DFT results

crystal; space group; case; method; result
hexagonal gallium nitride; -; substitutional B impurity at the Ga site neighboring a substitutional Mn impurity at the Ga site (BGa–MnGa), charge 0, spin 2, about C1 symmetry, nucleus: Ga with 4 N at 1.93 to 1.99 Å, 3.12 Å from the atom with the most spin; DFT-HSE06; "CQ(⁶⁹Ga) -7.13 MHz; EFG asymmetry parameter η 0.89; local spin population from Voronoi analysis 0.009 electrons; atomic s spin population ρs (PAW sphere) 0.003 electrons; l = 1 component of the spin population in the atom's PAW sphere 0.006 electrons; Nd↑ − Nd↓ in the atom's PAW sphere 0.002 electrons"
beta-Ga2O3; C2/m; vanadium (V, which isn't a vacancy) on Ga's site, charge 0, spin 1, on the Ga site with 6 O at a mean 2.00 Å, about Cs symmetry, nucleus: Ga with 6 O at 1.94 to 2.08 Å, 3.11 Å from the atom with the most spin, mean of 2 alike; r²SCAN on HSE06 geometries; "CQ(⁶⁹Ga) 10.6 MHz; local spin population from Voronoi analysis 0.003 electrons"